First-principles data

## the reaction BH2OC(CF3)(CHC(CF3)(O))* → hfac* + BH2* on Rh(100), hfac: hexafluoroacetylacetonate
harmonic transition-state theory on r2SCAN+rVV10//rev-vdW-DF2 results
remark: the same calculation in rev-vdW-DF2 missed its lab check on barriers; a lower, chelated state may have been missed
decadic logarithm of the forward rate coefficient in s⁻¹ at 200 °C: 7.0
decadic logarithm of the forward rate coefficient in s⁻¹ at 300 °C: 8.0
decadic logarithm of the forward rate coefficient in s⁻¹ at 400 °C: 8.8

## the reaction N2H4* + F* → NH2NH* + HF* on Ir(111) precovered with 7.8 F per nm², 1.03 nm² cell
harmonic transition-state theory on optB88-vdW//rev-vdW-DF2 results
remark: the same calculation in rev-vdW-DF2 missed its lab check on clean surfaces' barriers; a lower minimum lies just before the saddle; may be too fast, as any rise to the separated fragments isn't counted
log₁₀(k1/s⁻¹), forward step, per site with θ = 1 for each adsorbed reactant, T = 200 °C: 6.9
log₁₀(k1/s⁻¹), forward step, per site with θ = 1 for each adsorbed reactant, T = 300 °C: 8.0
log₁₀(k1/s⁻¹), forward step, per site with θ = 1 for each adsorbed reactant, T = 400 °C: 8.8

## the reaction Ru(dmbd)(CO)3* + O* → Ru(CH3C(CH2)C(CH2)CH2)(CO)3* + OH* on Ru(10-15) precovered with 5.9 O per nm², 1.69 nm² cell, dmbd: 2,3-dimethylbutadiene
harmonic transition-state theory on r2SCAN+rVV10//rev-vdW-DF2 results
remark: the same calculation in rev-vdW-DF2 missed its lab check on clean surfaces' barriers; the search may have missed a lower arrangement of the layer; may be too fast, as any rise to the separated fragments isn't counted
log₁₀(k1/s⁻¹), forward step, per site with θ = 1 for each adsorbed reactant, T = 200 °C: -2.7
log₁₀(k1/s⁻¹), forward step, per site with θ = 1 for each adsorbed reactant, T = 300 °C: 0.0
log₁₀(k1/s⁻¹), forward step, per site with θ = 1 for each adsorbed reactant, T = 400 °C: 1.9

## elementary step SiF2CH3* → CH3* + SiF2* over Mo/Si-terminated MoSi2(110) (tetragonal phase)
harmonic transition-state theory on rev-vdW-DF2 results
remark: this method missed its lab check on barriers
decadic logarithm of the forward rate coefficient in s⁻¹ at 200 °C: 2.6
decadic logarithm of the forward rate coefficient in s⁻¹ at 300 °C: 4.3
decadic logarithm of the forward rate coefficient in s⁻¹ at 400 °C: 5.5
log₁₀(k_−1/s⁻¹), reverse step, per site with θ = 1 for each reacting adsorbate, T = 300 °C: 8.3

## the reaction MoO2Cl2* → MoOCl2* + O* on Mo(110) precovered with 3.6 C2H5 per nm², 1.12 nm² cell
harmonic transition-state theory on RPBE//rev-vdW-DF2 results
remark: the layer rearranges into a higher form than its reference, and a lower one may exist; it may split as it lands; may be too fast, as any rise to the separated fragments isn't counted
decadic logarithm of the forward rate coefficient in s⁻¹ at 200 °C: 12.7
decadic logarithm of the forward rate coefficient in s⁻¹ at 300 °C: 12.6
decadic logarithm of the forward rate coefficient in s⁻¹ at 400 °C: 12.6

## reaction Pt(CH3)(Cp)* → Pt(Cp)* + CH3* on Pt(111)
harmonic transition-state theory on rev-vdW-DF2 results
remark: this method missed its lab check on barriers; an adsorbate's ring lies on the surface, and has nearly left its metal
decadic logarithm of the forward rate coefficient in s⁻¹ at 200 °C: 6.9
decadic logarithm of the forward rate coefficient in s⁻¹ at 300 °C: 7.9
decadic logarithm of the forward rate coefficient in s⁻¹ at 400 °C: 8.6

## elementary step CH3CHCHNCH3* → CH3CCHNCH3* + H* on the Al/Cu-terminated θ-CuAl2(101) surface
harmonic transition-state theory on rev-vdW-DF2 results
remark: this method missed its lab check on barriers
decadic logarithm of the forward rate coefficient in s⁻¹ at 200 °C: 4.3
decadic logarithm of the forward rate coefficient in s⁻¹ at 300 °C: 5.8
decadic logarithm of the forward rate coefficient in s⁻¹ at 400 °C: 6.8

## reaction Co(tmeda)Cl2* + Si* → Co(tmeda)Cl* + SiCl* on Co/Si-terminated CoSi2(110), tmeda: tetramethylethylenediamine
harmonic transition-state theory on optB88-vdW//rev-vdW-DF2 results
remark: the same calculation in rev-vdW-DF2 missed its lab check on barriers
log₁₀(k1/s⁻¹), forward step, per site with θ = 1 for each adsorbed reactant, T = 200 °C: 7.8
log₁₀(k1/s⁻¹), forward step, per site with θ = 1 for each adsorbed reactant, T = 300 °C: 8.7
log₁₀(k1/s⁻¹), forward step, per site with θ = 1 for each adsorbed reactant, T = 400 °C: 9.4
log₁₀(k_−1/s⁻¹), reverse step, per site with θ = 1 for each reacting adsorbate, T = 300 °C: 0.5

## the reaction AlCl3* → AlCl2* + Cl* on Al/Ir-terminated IrAl(110) precovered with 2.9 PF3 per nm², 1.02 nm² cell
harmonic transition-state theory on optB88-vdW//rev-vdW-DF2 results
remark: the same calculation in rev-vdW-DF2 missed its lab check on clean surfaces' barriers; may be too fast, as any rise to the separated fragments isn't counted
decadic logarithm of the forward rate coefficient in s⁻¹ at 200 °C: 9.0
decadic logarithm of the forward rate coefficient in s⁻¹ at 300 °C: 9.7
decadic logarithm of the forward rate coefficient in s⁻¹ at 400 °C: 10.2
log10 of the reactive uptake coefficient at 300 °C, excluding site blocking by the layer: 0.0

## dissociation of MoO2* into MoO* and O* on the Si-terminated Mo3Si(110) surface precovered with 14.8 Si atoms/nm², surface cell area 1.35 nm²
harmonic transition-state theory on rev-vdW-DF2 results
remark: this method missed its lab check on clean surfaces' barriers; the surface itself rearranges; a ligand has nearly left the adsorbed molecule; the layer has a lower arrangement that the search missed; the saddle has no imaginary mode on a rigid slab; a lower path, on which other bonds change too, may exist; the barrier may be too low, as DFT didn't follow the whole path
decadic logarithm of the forward rate coefficient in s⁻¹ at 200 °C: 8.5
decadic logarithm of the forward rate coefficient in s⁻¹ at 300 °C: 9.2
decadic logarithm of the forward rate coefficient in s⁻¹ at 400 °C: 9.7

## elementary step AlClI2* → AlI2* + Cl* on the Al/Cu-terminated η2-CuAl(001) surface, with cell axes ordered b < c < a
harmonic transition-state theory on RPBE//rev-vdW-DF2 results
decadic logarithm of the forward rate coefficient in s⁻¹ at 200 °C: 7.8
decadic logarithm of the forward rate coefficient in s⁻¹ at 300 °C: 8.7
decadic logarithm of the forward rate coefficient in s⁻¹ at 400 °C: 9.3
log₁₀(k_−1/s⁻¹), reverse step, per site with θ = 1 for each reacting adsorbate, T = 300 °C: 9.1
log10 of the reactive uptake coefficient per gas-surface collision at T = 300 °C: 0.0

## surface step NiCl2* + H* → NiCl* + HCl* on the Ni/Si-terminated NiSi(111) surface at a preadsorbed H coverage of 2.6 nm⁻², surface cell area 1.16 nm²
harmonic transition-state theory on r2SCAN+rVV10//rev-vdW-DF2 results
remark: the same calculation in rev-vdW-DF2 missed its lab check on clean surfaces' barriers; the layer rearranges into a higher form than its reference, and a lower one may exist; it may split as it lands; the barrier may be too low, as DFT didn't follow the whole path
log₁₀(k1/s⁻¹), forward step, per site with θ = 1 for each adsorbed reactant, T = 200 °C: 0.0
log₁₀(k1/s⁻¹), forward step, per site with θ = 1 for each adsorbed reactant, T = 300 °C: 2.4
log₁₀(k1/s⁻¹), forward step, per site with θ = 1 for each adsorbed reactant, T = 400 °C: 4.1

## AlF* → Al* + F* on Al-terminated NiAl(100)
harmonic transition-state theory on rev-vdW-DF2 results
remark: this method missed its lab check on barriers
decadic logarithm of the forward rate coefficient in s⁻¹ at 200 °C: 6.3
decadic logarithm of the forward rate coefficient in s⁻¹ at 300 °C: 7.4
decadic logarithm of the forward rate coefficient in s⁻¹ at 400 °C: 8.1
log₁₀(k_−1/s⁻¹), reverse step, per site with θ = 1 for each reacting adsorbate, T = 300 °C: 5.1
log10 of the reactive uptake coefficient per gas-surface collision at T = 300 °C: 0.0

## CCCC* → CCC* + C* on Si-terminated tetragonal WSi2(112)
harmonic transition-state theory on rev-vdW-DF2 results
remark: this method missed its lab check on barriers; the surface itself rearranges
decadic logarithm of the forward rate coefficient in s⁻¹ at 200 °C: -1.9
decadic logarithm of the forward rate coefficient in s⁻¹ at 300 °C: 0.9
decadic logarithm of the forward rate coefficient in s⁻¹ at 400 °C: 2.9
log₁₀(k_−1/s⁻¹), reverse step, per site with θ = 1 for each reacting adsorbate, T = 300 °C: 2.5

## Al(N(CH3)2)2Br* ⟶ Al(N(CH3)2)2* + Br* over Al-terminated D023-ZrAl3(110)
harmonic transition-state theory on rev-vdW-DF2 results
remark: this method missed its lab check on barriers
decadic logarithm of the forward rate coefficient in s⁻¹ at 200 °C: 10.9
decadic logarithm of the forward rate coefficient in s⁻¹ at 300 °C: 11.2
decadic logarithm of the forward rate coefficient in s⁻¹ at 400 °C: 11.5
log₁₀(k_−1/s⁻¹), reverse step, per site with θ = 1 for each reacting adsorbate, T = 300 °C: 10.2
log10 of the reactive uptake coefficient per gas-surface collision at T = 300 °C: 0.0

## AlH(CH3)2Cl* → Al(CH3)2Cl* + H* on Al/Ru-terminated RuAl(110)
harmonic transition-state theory on optB88-vdW//rev-vdW-DF2 results
remark: the same calculation in rev-vdW-DF2 missed its lab check on barriers; the saddle is mainly another motion than the bond's breaking; further bonds break past the saddle
decadic logarithm of the forward rate coefficient in s⁻¹ at 200 °C: 12.6
decadic logarithm of the forward rate coefficient in s⁻¹ at 300 °C: 12.6
decadic logarithm of the forward rate coefficient in s⁻¹ at 400 °C: 12.7
log₁₀(k_−1/s⁻¹), reverse step, per site with θ = 1 for each reacting adsorbate, T = 300 °C: 7.8

## the reaction NiCl* → Ni* + Cl* on Ni-terminated δ-Ni2Si(100) (axes b < a < c) precovered with 15.3 Si per nm², 1.05 nm² cell
harmonic transition-state theory on optB88-vdW//rev-vdW-DF2 results
remark: the same calculation in rev-vdW-DF2 missed its lab check on clean surfaces' barriers; a bond is so stretched that an adsorbate may be little more than its pieces; the barrier may be far too high, as the path may not begin at the reactant's lowest pose
decadic logarithm of the forward rate coefficient in s⁻¹ at 200 °C: 7.4
decadic logarithm of the forward rate coefficient in s⁻¹ at 300 °C: 8.3
decadic logarithm of the forward rate coefficient in s⁻¹ at 400 °C: 8.9